Simulation summary

Crystal, Symmetry, Functional, Remark, Magnetic moment [Bohr magnetons per atom]
tetragonal Er2Ni2Cd intermetallic, "P4/mbm, no. 127", DFT-r2SCAN, 4f moments left out, 0.00